DFT results

crystal; symmetry; functional; real permittivity ε′ at 633 nm; ε_2 at 633 nm
Sr3Pd2Si4; C2/m, No. 12; DFT (r2SCAN); -0.44; 12
Mg4RhGe; C2/c; DFT (r2SCAN); -4.0; 23
Heusler LiAg2In; Fm-3m; DFT (r2SCAN); -13; 2.3
Na2Au; I4/mcm, No. 140; DFT (r2SCAN); -11; 3.2
YPd12Bi3; P4/mmm, No. 123; DFT (r2SCAN); -1.7; 33
Ag2InAl2; P4/mbm, No. 127; DFT (r2SCAN); -31; 31
Y2PtAu; P2_1/m, No. 11; DFT (r2SCAN); -6.1; 10
MgPdAl; Imma, No. 74; DFT (r2SCAN); -5.6; 19